InGaZnO4 in the amorphous phase, O atom (of a hydroxyl; neighbours Zn at 2.05 Å (which has 4 O), Zn at 2.09 Å (5 O), In at 2.28 Å (6 O); H at 0.971 Å; 0.97 Å from the defect) at interstitial H (charge +1; as a hydroxyl; nearest metals Zn at 2.3 Å, Zn at 2.3 Å, Zn at 2.5 Å, In at 2.6 Å and Ga at 2.9 Å) / r²SCAN ΔSCF (remark: a learned potential made the glass; without the cell's charged background, about 0.2 eV higher per unit of positive charge) / ΔBE(O 1s) relative to the O mean in the defect-free film 1.92 eV
flake-C10 adsorbed on Ru(0001), flake-C10: two fused rings of six bare carbon atoms / r²SCAN+rVV10//rev-vdW-DF2 (remark: the same calculation in rev-vdW-DF2 missed its lab check) / formation energy relative to CH4(g) and H2(g) 17.96 eV
hydroxylated α-cristobalite SiO2(101) (single silanols, 4.9 OH/nm²), band of the bend of OH bonded to Ru and Si (one mode per cell) at the reacting site after the step O-H* + Ru(EtCp)(dmpd) → O-Ru(EtCp)* + Hdmpd (dmpd = 2,4-dimethylpentadienyl), 1.6 nm² cell / GGA-PBEsol (remark: such values missed their lab check in r2SCAN+rVV10; the product may have lower forms) / harm. freq. 930 cm^-1
dissociation of adsorbed CH3CH2C into adsorbed CH3CHC and H on Mo(321) / harmonic transition-state theory on r²SCAN+rVV10//rev-vdW-DF2 (remark: the same calculation in rev-vdW-DF2 missed its lab check on barriers) / log10(k1/s⁻¹), forward step, T = 200 °C 11.3 / log10(k1/s⁻¹), forward step, T = 300 °C 11.6 / log10(k1/s⁻¹), forward step, T = 400 °C 11.8 / log10 of the reverse rate coefficient in s⁻¹ per surface site at 300 °C, for unit coverages of the reacting species 4.7
rock salt AlN with Er on 8.33% of the cation sites, stress-free, one quasi-random Al44Er4N48 cell / HSE06 on r²SCAN+rVV10 geometries (remark: not checked against measurements; 4f levels left out) / valence-band-edge shift from the wurtzite phase, referenced to the anions 0.79 eV / CBM offset from the wurtzite phase with alignment at the anions -0.08 eV
gaseous Ti(NEt2), name: (diethylamido)titanium / ωB97M-V//ωB97X-D3(BJ) (remark: not checked against measurements; a ground state's spin is unsure) / adiabatic ionization energy (AIE) including structural rearrangement of the cation 5.46 eV / EA_v 0.56 eV / AEA 0.74 eV
a-InZnO (In:Zn = 1:2), O atom (bonded to 1 In and 3 Zn; 3.68 Å from the defect) at interstitial H (charge +1; as a hydroxyl; nearest metals Zn at 2.4 Å, Zn at 2.6 Å, Zn at 2.6 Å, In at 2.7 Å and Zn at 2.8 Å) / r²SCAN (remark: not checked against measurements; a learned potential made the glass; without the cell's charged background, about 0.2 eV higher per unit of positive charge; with the core hole its sign may differ) / initial-state O 1s core-level binding energy shift relative to the O average in the defect-free film -0.28 eV / initial-state O 1s core-level shift (CLS) from the same atom's binding energy in the pristine structure 0.00 eV
the aqueous oxidation of the Ge-Si bond of GeH2(SiH3)-SiH3 (a cluster model of SiGe) by H2O2, 3 further explicit waters, etchant at 1 mol/L, multistep oxidation / DLPNO-CCSD(T)/CBS//B3LYP-D4 plus ωB97M-V/SMD solvation (remark: this method missed its lab check; ωB97M-V's barriers for Ge and SiGe are far above those from measured etch rates) / Gibbs free energy barrier at 25 °C (largest rise from the reactants or any preceding minimum) 133.8 kJ/mol / log10 of the Eyring rate constant per bond (s⁻¹) at 25 °C and 1 M etchant -10.7
a rearranged form of bare β-Si3N4(0001), after replacing 0.7 N per nm² by 3 Cl each, 1.50 nm² cell / HSE06//r²SCAN+rVV10 (remark: a rebuilt layer, which a real surface needn't reach) / ΔE_vac vs. the unmodified surface (referenced to the potential deep in the slab) 0.19 eV
NiAl (nickel monoaluminide) [#221], boron interstitial (B_i) / LAK + defect scattering theory (remark: not checked against measurements) / dilute-limit defect resistivity per at.% 6.94 μΩ cm per at.%
free-standing (110) slab of tetragonal (P42/nmc) ZrO2 with 6 cation layers, indexed on a 3.6 × 3.6 × 5.2 Å cell, 2×1 cell, bare, held to its symmetry / HSE06 on r²SCAN+rVV10 geometries (remark: not checked against measurements; keeps its phase only while its symmetry is held; the k-mesh can miss a band edge) / ionisation energy I (mean of top and bottom faces) 8.73 eV / electron affinity χ (two-surface average) 3.69 eV / computed energy band gap (counting any surface states) 5.04 eV
gas-phase dissociative electron attachment e⁻ + LuMe → Lu + CH3⁻ / ωB97M-V//ωB97X-D3(BJ) (remark: not checked against measurements; an atom's spin-orbit lowering may be too small) / thermochemical onset at 0 K 3.14 eV
hexagonal titanium diboride, r2SCAN structure / r²SCAN + Boltzmann transport with a constant mean free path (remark: this method missed its lab check) / low-field ordinary Hall constant at 295 K for a field applied along the a direction (positive if hole-like) -22.3 ×10⁻¹⁰ m³/C / 295 K low-field ordinary Hall coefficient (B along c, electrons negative, holes positive) -14.6 ×10⁻¹⁰ m³/C / low-field ordinary Hall constant at 295 K, averaged over field directions (positive if hole-like) -19.7 ×10⁻¹⁰ m³/C
breaking of the silicon-silicon bond in Si(OH)3-SiH3 (a molecular model of silicon) by HF under aqueous conditions, 3 further explicit waters, etchant at 1 mol/L, associative path / ωB97M-V/SMD//B3LYP-D4 (remark: this method missed its lab check) / gas-phase electronic energy component of the Gibbs free energy of activation at 25 °C 68.7 kJ/mol / continuum solvation correction ΔΔG_solv to the free-energy barrier at 25 °C -48.1 kJ/mol / ΔZPVE term in ΔG‡ (25 °C) 2.8 kJ/mol / thermal contribution to the activation enthalpy (excluding zero-point energy) at 25 °C 0.3 kJ/mol / activation entropy term −TΔS‡ at 25 °C 47.8 kJ/mol
beta-gallium oxide, hydrogen interstitial (H_i), charge +1, Cs symmetry, local vibrational mode: the 2nd highest of 3, a bend or wag of H across its bond to O / PBEsol at r²SCAN's lattice / harm. freq. 1425 cm^-1
clean Si(001)-2×1, band of the Si-Si stretch of Si bonded to two Cl and two Si (mixed with the motion of the slab's own bonds; the lower in wavenumber of 2 such; one mode per cell) at the reacting site after the step SiCl2(g) → SiCl2* (at the two atoms of one dimer (bare Si and bare Si)), 2.4 nm² cell / r²SCAN+rVV10 (remark: the product may have lower forms; less sure, as it couples to atoms that were held) / band composition (share of the assigned motion) 65 %